Computed values

| compound | symmetry | method | remark | formation energy per atom [eV atom⁻¹] | measured |
|---|---|---|---|---|---|
| O<sub>4</sub>Tl<sub>2</sub>W | #121 | DFT-r2SCAN | - | -1.68 | O4Tl2W (phase not stated): formation enthalpy = -1.716 eV/atom (298 K) |
| AlAuBaGa<sub>2</sub> | #119 | DFT-r2SCAN | - | -0.52 | - |
| Mo<sub>4</sub>RuW | #123 | DFT-HSE06 | doubtful: it includes the strain energy of another functional's geometry | 0.12 | - |
| SrCu2GeSi | I4mm, no. 107 | MS-PBEl | doubtful: it includes the strain energy of another functional's geometry | -0.33 | - |
| CaGa<sub>4</sub>La | #44 | DFT-HSE06 | - | -0.61 | - |
| B<sub>5</sub>Ga<sub>2</sub>N<sub>6</sub>P | #160 | r2SCAN+SOC | - | -0.53 | - |
| Ag<sub>3</sub>BiTe<sub>4</sub> | #139 | PET-OMat-S (machine-learned potential) | - | -0.03 | - |
| AlN<sub>2</sub>Ti | #141 | DFT-HSE06 | - | -1.45 | - |
| AsBrSr<sub>2</sub> | #166 | vdW-DF-cx | - | -1.72 | - |
| NbNiPd | #107 | r2SCAN+rVV10 | - | -0.29 | - |
| Sr2AuSb | Amm2 | DFT-PBEsol | - | -0.87 | - |
| CoCu<sub>2</sub>Se<sub>4</sub>Si | #42 | OFR2 | doubtful: it includes the strain energy of another functional's geometry | -0.28 | - |
| Be5Pd | F-43m | DFT-PBEsol | - | -0.34 | - |
| CNbRuTi | #187 | DFT-PBEsol | - | -0.51 | - |
| Mg<sub>5</sub>Sn<sub>2</sub>Ti | #21 | MACE-MPA-0 (machine-learned potential) | - | -0.07 | - |
| Fe<sub>7</sub>Mn | #225 | MACE-MPA-0 (machine-learned potential) | - | 0.08 | - |
| Cs<sub>6</sub>Fr<sub>2</sub>SeTe<sub>3</sub> | #42 | DFT-r2SCAN | - | -1.23 | - |
| BiRh<sub>4</sub>Sb<sub>3</sub>Zr<sub>4</sub> | #215 | vdW-DF3-opt1 | - | -0.93 | - |
| HfAuZn | P-6m2 | DFT-PBEsol | - | -0.43 | - |
| AlIrO<sub>4</sub> | #65 | RPA@r2SCAN | - | -1.75 | - |
| In<sub>2</sub>NP | #156 | BEEF-vdW | - | 0.10 | - |
| SnSiS4 | I-4 | DFT-r2SCAN | - | -0.61 | - |
| Hf<sub>2</sub>S<sub>4</sub>SnTe<sub>2</sub> | #8 | vdW-DF-C09 | doubtful: it includes the strain energy of another functional's geometry | -1.09 | - |
| Ba<sub>2</sub>LaO<sub>6</sub>Sb | #148 | DFT (LDA) | - | -3.03 | - |
| Au<sub>2</sub>Pd<sub>3</sub>V | #65 | RPA@PBEsol | not the ground state; doubtful: it includes the strain energy of another functional's geometry | -0.21 | - |
| ClCs<sub>2</sub>Hg | #63 | DFT-r2SCAN | - | -1.22 | - |
| CScSnZr | #186 | DFT-HSE06 | - | -0.88 | - |
| Cs<sub>2</sub>F<sub>4</sub>Nb | #139 | PET-MAD-S 1.6 (machine-learned potential) | - | -2.54 | - |
| Ga<sub>2</sub>MgTe<sub>4</sub> | #166 | rVV10 | - | -0.43 | - |
| MgRhTiTl | #216 | DFT-HSE06 | - | -0.29 | - |
| MoPt<sub>8</sub> | #139 | r2SCAN+SOC | - | -0.17 | - |
| O<sub>6</sub>SeSnZn | #149 | DFT-PBEsol | - | -1.11 | - |